Crystal  Space group  Functional  Imaginary part of the interband dielectric function at 3 eV  Imaginary part of the interband dielectric function at 5 eV
orthorhombic Y2Pd2Ge3  Cmcm, no. 63  DFT-r2SCAN  16  8.4